First-principles data

crystal; case; functional; remark; result
interfacial P in the Cu(111)/TaN(111) coincidence cell (rocksalt TaN terminated by Ta); one impurity atom per 0.72 nm², near-coincidence match of 13:9 surface cells, in-plane rotation 13.9°, misfit accommodated by straining TaN -2.3% and -2.3%; DFT (PBEsol); "not checked against measurements; an idealized interface, with no sites tried inside the TaN; the partner has distorted"; segregation energy from a substitutional site in bulk Cu (negative if bound) (most stable site) -1.13 eV
fcc Cu Σ7 (321)[-111] symmetrical tilt boundary containing Bi; solute swapped for a Cu atom 1.6 Å from the plane of the boundary, one per 0.96 nm² of boundary area; r2SCAN meta-GGA; this method missed its lab check; segregation energy from a substitutional site in bulk Cu (negative if bound) -0.84 eV
Ti at the coincidence interface of Cu(111) with W(110); substituting for Cu 3.1 Å from the interface plane, one solute atom per 1.11 nm², matched at 10:8 surface cells, rotated by 5.3°, W strained by -0.3% and -2.3%; r2SCAN meta-GGA; "not checked against measurements; an idealized interface, with no sites tried inside the W"; segregation energy from a substitutional site in bulk Cu (negative if bound) -0.17 eV
Rh segregant at the N-terminated Cu(111)/TiN(111) coincidence interface; solute substitution for Cu at a distance of 0.8 Å from the interface plane, one solute per 0.66 nm², 4:3 surface-cell coincidence, 30° rotation, strain on TiN -2.4% and -2.4%; r2SCAN meta-GGA; "not checked against measurements; an idealized interface, with no sites tried inside the TiN"; segregation energy from a substitutional site in bulk Cu (negative if bound) 0.38 eV